PBE0@PBE run on cristobalite-type aluminium phosphate (I4̄), (100) facet, 5.1 Å film finished: computed smallest direct gap = 8.260 eV
HSEsol run on rhombohedral Al₄P₂AsSb (R3m), (112̄0) facet, 6.0 Å film (remark: doubtful: the step to a band edge, which was taken from another method's bands, may not hold here) finished: computed smallest direct gap = 0.557 eV